## clean Ru(0001) surface, reaction Ru(EtCp)2 → C14H17Ru* + H* (by C-H scission; Ru(EtCp)2 = bis(ethylcyclopentadienyl)ruthenium) at a full inhibitor layer of aniline (bound by aniline → C6H6N* + ½ H2; 1.9 per nm²), less one molecule per cell,, 1.57 nm² cell, gas at 10 Pa
transition-state theory on r²SCAN+rVV10 results
remark: not checked against measurements; assumes that the H is carried off; with estimated vibrations
log10 of the net rate per site in s⁻¹, ignoring competing reactions (150 °C): 4.2
log10 of the net rate per site in s⁻¹, ignoring competing reactions (250 °C): 4.1
log10 of the net rate per site in s⁻¹, ignoring competing reactions (350 °C): 4.1

## amorphous Si3N4 with 4.3 NH2 and 4.3 NH per nm², reaction N-H* + MoO2Br2 → N-MoO2Br* + HBr at a full inhibitor layer of acetic acid (bound by AcOH + NH2* → C2H3O2* + NH3; 4.3 per nm²), less one molecule per cell,, 1.16 nm² cell, gas at 10 Pa
transition-state theory on rev-vdW-DF2//r²SCAN+rVV10 results
remark: not checked against measurements; its edge-sharing tetrahedra may be unusually reactive; one patch of a glass that a learned potential made; the slab has a lower form; with estimated vibrations
log10 of the net rate per site in s⁻¹, ignoring competing reactions (250 °C): -2.1
log10 of the net rate per site in s⁻¹, ignoring competing reactions (400 °C): -1.9
log10 of the net rate per site in s⁻¹, ignoring competing reactions (550 °C): -1.6

## amorphous SiO2 with a methylated surface, used as a model of SiOCH, having 2.8 Si-CH3 and 1.4 OH per square nanometer, reaction Ru(PhEt)(Et-chd) → Ru(PhEt)* + Et-chd (Ru(PhEt)(Et-chd) = (1-ethyl-1,4-cyclohexadiene)(ethylbenzene)ruthenium) at a full inhibitor layer of (dimethylamino)trimethylsilane (bound by SiMe3(NMe2) + H* → SiC3H9* + C2H7N; 0.7 per nm²), 1.45 nm² cell, gas at 10 Pa
transition-state theory on rev-vdW-DF2//r²SCAN+rVV10 results
remark: not checked against measurements; crowded by its periodic images; no saddle was found; one patch of a glass that a learned potential made; the products lie above the transition state; the slab may have a lower form; with estimated vibrations
log10 of the net rate per site in s⁻¹, ignoring competing reactions (150 °C): -39.0
log10 of the net rate per site in s⁻¹, ignoring competing reactions (250 °C): -31.5
log10 of the net rate per site in s⁻¹, ignoring competing reactions (350 °C): -26.4

## amorphous HfO2 with 6.7 OH per nm², reaction O-H* + HfCpCl3 → O-HfCl3* + CpH (HfCpCl3 = trichloro(cyclopentadienyl)hafnium) at a full inhibitor layer of bis(dimethylamino)dimethylsilane (bound by SiMe2(NMe2)2 + H* → SiC4H12N* + C2H7N; 1.7 per nm²), less one molecule per cell,, 1.19 nm² cell, gas at 10 Pa
transition-state theory on HSE06-D3(BJ)//r²SCAN+rVV10 results
remark: not checked against measurements; a higher saddle may lie on the way; an unconfirmed saddle; includes a rearrangement of the surface; one patch of a glass that a learned potential made; other bonds change too; with estimated vibrations
log10 of the net rate per site in s⁻¹, ignoring competing reactions (150 °C): 4.1
log10 of the net rate per site in s⁻¹, ignoring competing reactions (250 °C): 4.1
log10 of the net rate per site in s⁻¹, ignoring competing reactions (350 °C): 4.0